Simulation summary

orthorhombic Lu₂ZrO₅ (Cmcm) / r²SCAN / mean atomic volume: 14.9 Å³/atom
Na2PdP (P63/mmc) / r²SCAN / mean atomic volume: 19.6 Å³/atom
CsN5 (I4cm) / r²SCAN / mean atomic volume: 17.9 Å³/atom
IrZn (R-3m) / r²SCAN / mean atomic volume: 14.0 Å³/atom
monoclinic Pb₂PdBr₆ (P2₁/c) / r2SCAN+rVV10 / mean atomic volume: 32.4 Å³/atom
tetragonal Ba₄Fe₂O₇ (P4/mmm) / r2SCAN+U / mean atomic volume: 16.6 Å³/atom
Ta2WB2P2 (P63/mmc) / r²SCAN / mean atomic volume: 12.4 Å³/atom
trigonal In₂WO₄ (P3̄m1) / r²SCAN / mean atomic volume: 19.3 Å³/atom